trigonal ordered Mg0.75Zn0.25O (space group P3m1), -1.5% (11-20) biaxial strain; PBE0; calculated smallest direct gap 4.673 eV
cubic Co1 Si1 (space group F-43m); PET-OMat-S (machine-learned potential); ΔE (vs. P213 phase) 982.9 meV/atom
trigonal Au3 In4 Sn2 (space group P-3m1), P-3m1-ordered, unlike-pair fraction 67%; r²SCAN; DOS within ~0.2 eV of EF 0.335 states/eV per atom; energy relative to the P3m1 ordering 0.695 meV/atom
trigonal Al2 Lu1 O6 Y1 (space group P-3m1); GGA-PBE; C13 143.4 GPa; C33 273.1 GPa; C44 129.6 GPa; ν (Hill average) 0.288; polycrystalline longitudinal elastic wave velocity vl 7.074 km s⁻¹; transverse acoustic velocity vT in polycrystalline form 3.857 km s⁻¹